First-principles data

ordered Sn0.1Ge0.9 [P2_1, monoclinic]
functional: r2SCAN+rVV10
ρ_calc: 5.43 g cm⁻³
decomposition energy (negative if stable): 32 meV atom⁻¹
cohesive energy per atom: 3.97 eV/atom

ScPt4In [Amm2, orthorhombic]
functional: r²SCAN
ρ_calc: 15.85 g cm⁻³
decomposition energy (negative if stable): 66 meV atom⁻¹
cohesive energy per atom: 5.75 eV/atom
N(E_F): 0.40 per eV per atom

V6Au3C4 [P-31m, trigonal]
functional: r²SCAN
ρ_calc: 10.19 g cm⁻³
decomposition energy (negative if stable): 6 meV atom⁻¹
cohesive energy per atom: 5.78 eV/atom
N(E_F): 0.54 per eV per atom

BaLaZn2Si2 [P-3m1, trigonal]
functional: r²SCAN
ρ_calc: 5.20 g cm⁻³
decomposition energy (negative if stable): -1 meV atom⁻¹
cohesive energy per atom: 3.64 eV/atom
N(E_F): 0.57 per eV per atom

Ni31MnO32 [Pmmm]
functional: r2SCAN+U
ρ_calc: 6.73 g cm⁻³
decomposition energy (negative if stable): 2 meV atom⁻¹

LuAl3Te6 [P-31c, trigonal]
functional: r2SCAN+rVV10
ρ_calc: 4.21 g cm⁻³
decomposition energy (negative if stable): 23 meV atom⁻¹
cohesive energy per atom: 3.84 eV/atom

MgZn2O3 [P61]
functional: r²SCAN
ρ_calc: 4.75 g cm⁻³
decomposition energy (negative if stable): 34 meV atom⁻¹
cohesive energy per atom: 4.23 eV/atom

Zr24GeO47 [P1, triclinic]
functional: r²SCAN
ρ_calc: 5.82 g cm⁻³
decomposition energy (negative if stable): 71 meV atom⁻¹
cohesive energy per atom: 7.41 eV/atom

LiBaCuS2 [Fddd, orthorhombic]
functional: r²SCAN
ρ_calc: 4.61 g cm⁻³
decomposition energy (negative if stable): 17 meV atom⁻¹
cohesive energy per atom: 4.17 eV/atom

RbCu2TaTe2Se2 [Ama2, orthorhombic]
functional: r2SCAN+rVV10
ρ_calc: 5.90 g cm⁻³
decomposition energy (negative if stable): 18 meV atom⁻¹
cohesive energy per atom: 4.14 eV/atom

SrPb2S3 [Immm, orthorhombic]
functional: r2SCAN+rVV10
ρ_calc: 6.22 g cm⁻³
decomposition energy (negative if stable): 9 meV atom⁻¹
cohesive energy per atom: 4.17 eV/atom

Sc2Si3 [Cmcm, orthorhombic]
functional: r²SCAN
ρ_calc: 3.34 g cm⁻³
decomposition energy (negative if stable): 105 meV atom⁻¹
cohesive energy per atom: 5.00 eV/atom
N(E_F): 0.32 per eV per atom

Ca9ReO9 [P4/nmm, tetragonal]
functional: r²SCAN
ρ_calc: 4.38 g cm⁻³
decomposition energy (negative if stable): 49 meV atom⁻¹
cohesive energy per atom: 5.73 eV/atom
N(E_F): 0.04 per eV per atom

K2Pt3Ge3 [Cmcm, orthorhombic]
functional: r²SCAN
ρ_calc: 7.67 g cm⁻³
cohesive energy per atom: 4.24 eV/atom
N(E_F): 0.338 per eV per atom

ordered CdSe0.2S0.8 [I4/m, tetragonal]
functional: r²SCAN
ρ_calc: 6.14 g cm⁻³
decomposition energy (negative if stable): 90 meV atom⁻¹
cohesive energy per atom: 2.68 eV/atom

BaBPO5 [P3221]
functional: r²SCAN
ρ_calc: 4.19 g cm⁻³
decomposition energy (negative if stable): -21 meV atom⁻¹
cohesive energy per atom: 6.11 eV/atom